Simulation summary

Ag2AsS3 (space group Imm2) was studied in r²SCAN, where its volume-specific absorption cross-section σ_abs/V of a small sphere in H₂O (400–700 nm) equals 9.9 μm²/μm³ and its volume-specific absorption cross-section σ_abs/V of a small sphere in H₂O (700–1350 nm) equals 6.9 μm²/μm³.
Within r²SCAN, BaSrSn3 (space group Cmcm) is found to have a volume-specific absorption cross-section σ_abs/V of a small sphere in H₂O (400–700 nm) of 14 μm²/μm³ and a volume-specific absorption cross-section σ_abs/V of a small sphere in H₂O (700–1350 nm) of 7.4 μm²/μm³.
Within r²SCAN, YRuRh2Ga4 (space group R-3m) is found to have a volume-specific absorption cross-section σ_abs/V of a small sphere in H₂O (400–700 nm) of 16 μm²/μm³ and a volume-specific absorption cross-section σ_abs/V of a small sphere in H₂O (700–1350 nm) of 4.9 μm²/μm³.
Within r²SCAN, CsKBiO3 (space group C2/c) is found to have a volume-specific absorption cross-section σ_abs/V of a small sphere in H₂O (400–700 nm) of 2.2 μm²/μm³ and a volume-specific absorption cross-section σ_abs/V of a small sphere in H₂O (700–1350 nm) of 2.1 μm²/μm³.
Ti4IrS8 (space group C2/m) was studied in r²SCAN, where its volume-specific absorption cross-section σ_abs/V of a small sphere in H₂O (400–700 nm) equals 15 μm²/μm³ and its volume-specific absorption cross-section σ_abs/V of a small sphere in H₂O (700–1350 nm) equals 8.2 μm²/μm³.
La3Mg2Ag (space group P4/mmm) was studied in r²SCAN, where its volume-specific absorption cross-section σ_abs/V of a small sphere in H₂O (400–700 nm) equals 22 μm²/μm³ and its volume-specific absorption cross-section σ_abs/V of a small sphere in H₂O (700–1350 nm) equals 5.4 μm²/μm³.
Within r²SCAN, YSc2Ir3 (space group P4/mmm) is found to have a volume-specific absorption cross-section σ_abs/V of a small sphere in H₂O (400–700 nm) of 23 μm²/μm³ and a volume-specific absorption cross-section σ_abs/V of a small sphere in H₂O (700–1350 nm) of 3.8 μm²/μm³.
Within r²SCAN, Ag5SbS6 (space group C2/m) is found to have a volume-specific absorption cross-section σ_abs/V of a small sphere in H₂O (400–700 nm) of 15 μm²/μm³ and a volume-specific absorption cross-section σ_abs/V of a small sphere in H₂O (700–1350 nm) of 13 μm²/μm³.
Within r²SCAN, PdCuAu14 (space group P4/mmm) is found to have a volume-specific absorption cross-section σ_abs/V of a small sphere in H₂O (400–700 nm) of 30 μm²/μm³ and a volume-specific absorption cross-section σ_abs/V of a small sphere in H₂O (700–1350 nm) of 2.3 μm²/μm³.
Within r²SCAN, Sr3Au2In4 (space group C2/m) is found to have a volume-specific absorption cross-section σ_abs/V of a small sphere in H₂O (400–700 nm) of 22 μm²/μm³ and a volume-specific absorption cross-section σ_abs/V of a small sphere in H₂O (700–1350 nm) of 5.0 μm²/μm³.
Within r²SCAN, PtAg6Au8 (space group R-3) is found to have a volume-specific absorption cross-section σ_abs/V of a small sphere in H₂O (400–700 nm) of 28 μm²/μm³ and a volume-specific absorption cross-section σ_abs/V of a small sphere in H₂O (700–1350 nm) of 3.2 μm²/μm³.
Ti5MoIr4 (space group P4/mmm) was studied in r²SCAN, where its volume-specific absorption cross-section σ_abs/V of a small sphere in H₂O (400–700 nm) equals 10 μm²/μm³ and its volume-specific absorption cross-section σ_abs/V of a small sphere in H₂O (700–1350 nm) equals 4.5 μm²/μm³.
Within r²SCAN, Ba3Pd4Zn7 (space group C2/m) is found to have a volume-specific absorption cross-section σ_abs/V of a small sphere in H₂O (400–700 nm) of 28 μm²/μm³ and a volume-specific absorption cross-section σ_abs/V of a small sphere in H₂O (700–1350 nm) of 5.6 μm²/μm³.
LaCdSnH (space group P4/nmm) was studied in r²SCAN, where its volume-specific absorption cross-section σ_abs/V of a small sphere in H₂O (400–700 nm) equals 11 μm²/μm³ and its volume-specific absorption cross-section σ_abs/V of a small sphere in H₂O (700–1350 nm) equals 3.6 μm²/μm³.
Sc2RuGa3 (space group P63/mmc) was studied in r²SCAN, where its volume-specific absorption cross-section σ_abs/V of a small sphere in H₂O (400–700 nm) equals 13 μm²/μm³ and its volume-specific absorption cross-section σ_abs/V of a small sphere in H₂O (700–1350 nm) equals 4.0 μm²/μm³.
Within r²SCAN, CaMgAg2 (space group R-3m) is found to have a volume-specific absorption cross-section σ_abs/V of a small sphere in H₂O (400–700 nm) of 37 μm²/μm³ and a volume-specific absorption cross-section σ_abs/V of a small sphere in H₂O (700–1350 nm) of 3.7 μm²/μm³.